Computed values

the reaction HCOOH* → COOH* + H* on Ru(10-15) precovered with 0.6 cymene per nm², 1.69 nm² cell, cymene: p-cymene | harmonic transition-state theory on r2SCAN+rVV10//rev-vdW-DF2 (remark: the same calculation in rev-vdW-DF2 missed its lab check on clean surfaces' barriers; an adsorbed state may be short-lived; the search may have missed a lower arrangement of the layer) | log10 k_fwd (s⁻¹) at 200 °C: 9.3 | log10 k_fwd (s⁻¹) at 300 °C: 10.0 | log10 k_fwd (s⁻¹) at 400 °C: 10.6
Mo((CH3)3CN)2(N(CH3)2)2* → Mo(CH3C(CH2)(CH3)N)((CH3)3CN)(N(CH3)2)2* + H* step on Mo(110) with a preadsorbed CO layer of 9.1 nm⁻², 1.75 nm² cell | harmonic transition-state theory on rev-vdW-DF2 (remark: this method missed its lab check on clean surfaces' barriers; the barrier may be far too high, as the path may not begin at the reactant's lowest pose; may be too fast, as any rise to the separated fragments isn't counted) | log10 k_fwd (s⁻¹) at 200 °C: -1.4 | log10 k_fwd (s⁻¹) at 300 °C: 1.4 | log10 k_fwd (s⁻¹) at 400 °C: 3.4 | common logarithm of the reaction probability per surface collision from the gas phase at 300 °C, layer blocking not included: -10.2
the reaction acac* + N2H4* → Hacac* + NH2NH* on Rh(100), Hacac: acetylacetone (enol), acac: acetylacetonate | harmonic transition-state theory on rev-vdW-DF2 (remark: this method missed its lab check on barriers; a lower minimum lies just before the saddle) | log10 of the forward rate coefficient in s⁻¹ per surface site at 200 °C, for unit coverages of the reactants: 8.9 | log10 of the forward rate coefficient in s⁻¹ per surface site at 300 °C, for unit coverages of the reactants: 9.4 | log10 of the forward rate coefficient in s⁻¹ per surface site at 400 °C, for unit coverages of the reactants: 9.8
the reaction Ir(CH2CHCH2)(CO)3* + O* → Ir(CH2CCH2)(CO)3* + OH* on Ir(111) precovered with 7.4 O per nm², 1.61 nm² cell | harmonic transition-state theory on r2SCAN+rVV10//rev-vdW-DF2 (remark: the same calculation in rev-vdW-DF2 missed its lab check on clean surfaces' barriers; a ligand is bound by another atom than usual; an adsorbed state may be short-lived; the barrier may be far too high, as the path may not begin at the reactant's lowest pose; may be too fast, as any rise to the separated fragments isn't counted) | log10 of the forward rate coefficient in s⁻¹ per surface site at 200 °C, for unit coverages of the reactants: -2.3 | log10 of the forward rate coefficient in s⁻¹ per surface site at 300 °C, for unit coverages of the reactants: 0.6 | log10 of the forward rate coefficient in s⁻¹ per surface site at 400 °C, for unit coverages of the reactants: 2.6
reaction Al(CH3)2(Cp)* → Al(CH3)2* + (Cp)* on Al/Cu-terminated η2-CuAl(001) (axes b < c < a) | harmonic transition-state theory on RPBE//rev-vdW-DF2 | log10 k_fwd (s⁻¹) at 200 °C: 9.2 | log10 k_fwd (s⁻¹) at 300 °C: 9.6 | log10 k_fwd (s⁻¹) at 400 °C: 9.9 | log10 of the reverse rate constant in s⁻¹ at 300 °C, per site at unit coverages: 7.2 | log10 of the reaction probability per incident gas molecule at 300 °C: -7.2
the reaction CHNC(CH3)NCH* → CHNC(CH3)NC* + H* on Al/Ru-terminated RuAl(110) | harmonic transition-state theory on rev-vdW-DF2 (remark: this method missed its lab check on barriers) | log10 k_fwd (s⁻¹) at 200 °C: 10.7 | log10 k_fwd (s⁻¹) at 300 °C: 11.1 | log10 k_fwd (s⁻¹) at 400 °C: 11.5 | log10 of the reverse rate constant in s⁻¹ at 300 °C, per site at unit coverages: 4.8
dissociation of adsorbed SiH2Br2 into adsorbed SiHBr2 and adsorbed H on the Si-terminated (021) surface of ZrSi2 (c < a < b setting) | harmonic transition-state theory on rev-vdW-DF2 (remark: this method missed its lab check on barriers) | log10 k_fwd (s⁻¹) at 200 °C: 12.4 | log10 k_fwd (s⁻¹) at 300 °C: 12.5 | log10 k_fwd (s⁻¹) at 400 °C: 12.6 | log10 of the reverse rate constant in s⁻¹ at 300 °C, per site at unit coverages: 1.7 | log10 of the reaction probability per incident gas molecule at 300 °C: -0.2
reaction Co(cyclo[CCHCHCHCH])(CO)2* → Co(CO)2* + cyclo[CCHCHCHCH]* on Co/Si-terminated CoSi2(110) | harmonic transition-state theory on rev-vdW-DF2 (remark: this method missed its lab check on barriers) | log10 k_fwd (s⁻¹) at 200 °C: 5.4 | log10 k_fwd (s⁻¹) at 300 °C: 6.9 | log10 k_fwd (s⁻¹) at 400 °C: 8.1 | log10 of the reverse rate constant in s⁻¹ at 300 °C, per site at unit coverages: 7.7
SiH3N(CH3)2(ads) → N(CH3)2(ads) + SiH3(ads) on Mo3Si(110) (Si termination, Mo precoverage 17.7 nm⁻²), 1.35 nm² cell | harmonic transition-state theory on RPBE//rev-vdW-DF2 (remark: it may split as it lands; may be too fast, as any rise to the separated fragments isn't counted; further bonds break past the saddle) | log10 k_fwd (s⁻¹) at 200 °C: 13.0 | log10 k_fwd (s⁻¹) at 300 °C: 13.1 | log10 k_fwd (s⁻¹) at 400 °C: 13.1